Simulation summary

Crystal & Symmetry & Case & Functional & Remark & Result \\
\hline
Si2N2O & Cmc2_1 & Si vacancy (V_Si), charge -3, spin 1/2, about C1 symmetry & r2SCAN on HSE06 geometries & - & net unpaired spin on all nitrogen atoms combined 0.96 electrons; net unpaired spin on all oxygen atoms combined 0.01 electrons; net unpaired spin on all silicon atoms combined 0.03 electrons \\
β-Si3N4 & P6_3/m & Pt at an interstitial site (Pt_i), charge -1, spin 1/2, about C3h symmetry & DD-PBE0 on HSE06 geometries & this charge is never the stable one & net unpaired spin on all nitrogen atoms combined 0.50 electrons; net unpaired spin on all platinum atoms combined 0.37 electrons; net unpaired spin on all silicon atoms combined 0.13 electrons \\